Calculated properties

| Crystal | Symmetry | System | Method | Result |
|---|---|---|---|---|
| WC | P-6m2 | WC-type structure, in uniaxial strain normal to (10-10), lateral lattice held | PBEsol | true stress σ at a tensile strain of 18% 74.6 GPa; true stress σ at a tensile strain of 21% 76.7 GPa; true stress σ at a tensile strain of 24% 75.9 GPa; true stress σ at a tensile strain of 27% 71.9 GPa |
| Ge (germanium) | No. 227 | ordered substitutional alloy with Al occupying 1/16 of the Ge sites, neutral Ge₁₅Al supercell, space group F4̄3m, uniaxial tension along [111], all other stress components relaxed | r2SCAN | true stress σ at a tensile strain of 1% 1.24 GPa; true stress σ at a tensile strain of 2.5% 3.10 GPa; true stress σ at a tensile strain of 5% 6.00 GPa; true stress σ at a tensile strain of 7.5% 8.72 GPa; true stress σ at a tensile strain of 10% 10.9 GPa; true stress σ at a tensile strain of 12.5% 12.8 GPa |